Calculated properties

Calculations on the (111) surface of Co (Fm-3m) (8.0 Å film) with GGA-PBEsol yield a magnetic moment of 1.7 μ_B/atom.

Calculations on a (001)-oriented surface of B20 manganese monosilicide (t<sub>film</sub> = 4.5 Å) with GGA-PBEsol yield a magnetic moment of 1.1 μ_B/atom.

Calculations on L12 Cu<sub>3</sub>Fe (Pm-3m, #221) with GGA-PBE (remark: not the ground state) yield a magnetic moment of 0.6 μ_B/atom.

With revPBE, we obtain for a (001)-oriented surface of nickel oxide (Fm-3m, #225) (t<sub>film</sub> = 12.6 Å) (remark: not the ground state; doubtful) a magnetic moment of 0.9 μ_B/atom.

Calculations on bismuth chromite (R32, #155) with HSE03 yield a magnetic moment of 0.6 μ_B/atom. Measurements on BiCrO3 (C2/c) find a saturation moment per atom of 0.01 μB (in a saturating field, approximate weak net moment of antiferromagnet, below 120 K).

With optB88-vdW, we obtain for a (101)-oriented surface of dicobalt boride (I4/mcm, #140) (t<sub>film</sub> = 6.4 Å) a magnetic moment of 0.7 μ_B/atom.

Calculations on β-manganese monoboride with LDA yield a magnetic moment of 0.9 μ_B/atom. Experimentally, it has a saturation moment per atom of 0.96 μB.

With LDA, we obtain for a (11-20)-oriented surface of RuCo (R-3m, #166) (t<sub>film</sub> = 7.7 Å) a magnetic moment of 0.6 μ_B/atom.